Crystal, Functional, Result
β-AlGaO₃/β-In₀.₂₅Ga₁.₇₅O₃ on a (001) β-Ga₂O₃ substrate, a dielectric-dependent hybrid+SOC, electron barrier from the first layer into the second -1.065 eV; calculated first layer's gap 6.044 eV; calculated second layer's gap 4.863 eV
Pt₂Si₃(0001)/Ag₃Sn(100) interface, r2SCAN+rVV10, work of separation 1.86 J/m²; shortest distance across 2.69 Å; contact potential -0.22 eV